- α-cristobalite SiO₂(101) at a hydroxyl coverage of 4.9 nm⁻² (one OH per silanol Si), reaction O-H* + GeH4 → O-GeH3* + H2 (first ligand exchange), cell area 1.63 nm²: HSE06-D3(BJ)//r²SCAN+rVV10 position of the reacted slab's lowest empty electronic state relative to E_vac after release of any product gas -1.29 eV